First-principles data

We ran PW6B95-D3(BJ)//ωB97X-D3(BJ) on the pre-reactive complex in the gas-phase reaction of HF with Si(OCH₃)(OSiH₃)₃ to give Si(OH)(OSiH₃)₃ and CH₃F (singlet; second reactant: a molecular model of a methoxy group; surface modeled: silica) (remark: not checked against measurements) and found that its enthalpy at 298 K relative to the separated reactants is -32.8 kJ/mol.
We ran r2SCAN+rVV10 on a C atom (in C4H9S; bonded to 3 H and C) of reacted BuSH (split into C4H9S (on Mo) and H (on Mo)) on half-monolayer (2×1) phase of O in triply coordinated sites on Mo(110) (coverage 0.89 per nm²) (remark: other products may be lower) and found that its bond length C-H is 1.09 Å, its bond length C-C is 1.52 Å and its height above the adsorbate-free surface's top heavy atom is 3.1 Å.
We ran HSE06 on r2SCAN+rVV10 geometries on antipolar orthorhombic Pbca HfO₂ with 3.12% uncompensated O vacancies on the O sites (stress-free, Hf32O62 cell) (remark: not checked against measurements) and found that its computed band gap (counting any defect levels) is 2.3 eV.
When the gas-phase dissociative electron attachment e⁻ + POBr2 → PBr2 + O⁻ is calculated with B2GP-PLYP-D3(BJ)//ωB97X-D3(BJ) (remark: not checked against measurements), the thermochemical threshold energy at 0 K is 3.42 eV.
We ran HSE06 (partly with r2SCAN force constants) + T-matrix and Boltzmann transport on gold on the aluminum site (AuAl) in AlN (charge -2, no free-carrier scattering, 1e20 defects/cm³, averaged over directions) (remark: the same calculation in r2SCAN missed its lab check on dopants that give free carriers; the defect's scattering is probably a little low; may not be converged in the phonon mesh; from a small supercell, whose images affect the defect strongly) and found that its reduction of the lattice thermal conductivity at 300 K is 66 % and its added thermal resistivity at 300 K is 5.6 m K/kW.
We ran r2SCAN with HSE06 band edges on cobalt on the barium site (CoBa) in tetragonal BaTiO₃ [No. 99] (remark: the perfect host is probably unstable at 0 K; a further charge may be stable; this method missed its lab check) and found that its highest stable charge is 2 e and its lowest stable charge is 0.00 e.
We ran scalar-relativistic r2SCAN on a free pair of neutral potassium and manganese atoms (lowest electronic state found, spin-unrestricted) and found that its expectation value of S² (1.1 Å apart) is 2.00, its expectation value of S² (1.2 Å apart) is 1.00, its expectation value of S² (1.3 Å apart) is 1.00, its expectation value of S² (1.4 Å apart) is 1.00, its expectation value of S² (1.5 Å apart) is 2.16 and its expectation value of S² (1.6 Å apart) is 6.05.
We ran ωB97M-V//ωB97X-D3(BJ) on gaseous HfMe3 (name: trimethylhafnium) and found that its change in the cation's energy on relaxing from the neutral's geometry is -0.34 eV and its change in the anion's energy on relaxing from the neutral's geometry is -0.05 eV.